Calculated properties

When gaseous GaH3(py) (name: trihydrido(pyridine)gallium) is calculated with G0W0@ωB97X-D3(BJ)//ωB97X-D3(BJ), the negative of the energy of occupied level 1 relative to vacuum, counted from the highest, degenerate levels grouped is 9.7 eV.
We ran G0W0@ωB97X-D3(BJ)//ωB97X-D3(BJ) on gaseous Mo(CO)5(PH3) (name: pentacarbonyl(phosphine)molybdenum) (remark: not checked against measurements) and found that its negative of the energy of occupied level 1 relative to vacuum, counted from the highest, degenerate levels grouped is 7.9 eV, its negative of the energy of occupied level 2 relative to vacuum, counted from the highest, degenerate levels grouped is 8.0 eV, its negative of the energy of occupied level 3 relative to vacuum, counted from the highest, degenerate levels grouped is 11.6 eV, its negative of the energy of occupied level 4 relative to vacuum, counted from the highest, degenerate levels grouped is 13.5 eV, its negative of the energy of occupied level 5 relative to vacuum, counted from the highest, degenerate levels grouped is 14.4 eV and its negative of the energy of occupied level 6 relative to vacuum, counted from the highest, degenerate levels grouped is 14.6 eV.
When gaseous SiF(NMe2)3 (name: tris(dimethylamino)fluorosilane) is calculated with G0W0@ωB97X-D3(BJ)//ωB97X-D3(BJ), the negative of the energy of occupied level 1 relative to vacuum, counted from the highest, degenerate levels grouped is 8.7 eV, the negative of the energy of occupied level 2 relative to vacuum, counted from the highest, degenerate levels grouped is 12.3 eV, the negative of the energy of occupied level 3 relative to vacuum, counted from the highest, degenerate levels grouped is 13.1 eV, the negative of the energy of occupied level 4 relative to vacuum, counted from the highest, degenerate levels grouped is 13.4 eV, the negative of the energy of occupied level 5 relative to vacuum, counted from the highest, degenerate levels grouped is 13.9 eV and the negative of the energy of occupied level 6 relative to vacuum, counted from the highest, degenerate levels grouped is 14.5 eV.
When gaseous Si(O)HBr (name: bromohydridooxosilicon) is calculated with G0W0@ωB97X-D3(BJ)//ωB97X-D3(BJ), the negative of the energy of occupied level 1 relative to vacuum, counted from the highest, degenerate levels grouped is 11.2 eV, the negative of the energy of occupied level 2 relative to vacuum, counted from the highest, degenerate levels grouped is 11.6 eV, the negative of the energy of occupied level 3 relative to vacuum, counted from the highest, degenerate levels grouped is 12.0 eV, the negative of the energy of occupied level 4 relative to vacuum, counted from the highest, degenerate levels grouped is 12.8 eV, the negative of the energy of occupied level 5 relative to vacuum, counted from the highest, degenerate levels grouped is 13.2 eV and the negative of the energy of occupied level 6 relative to vacuum, counted from the highest, degenerate levels grouped is 14.4 eV.